DFT results

| compound | case | method | remark | atomic s spin population ρs in the PAW sphere [electrons] | on-site p spin magnetisation within the PAW radius [electrons] | net spin of d character in the atom's projector augmented-wave sphere [electrons] |
|---|---|---|---|---|---|---|
| InGaZnO4 (amorphous, low density, 4.75 g/cm³) | In atom (neighbours O at 2.07, 2.07, 2.12, 2.20 and 2.26 Å; nearest metal Zn at 2.78 Å; 2.59 Å from the defect) at an O vacancy (charge +1; the missing O was bonded to 2 In, 1 Ga and 1 Zn; nearest metals Ga at 2.1 Å, In at 2.1 Å, Zn at 2.6 Å, In at 2.6 Å and Zn at 3.5 Å) | LAK on r²SCAN geometries | a learned potential made the glass; this form is never the stable one in HSE06 | 0.003 | 0.000 | 0.001 |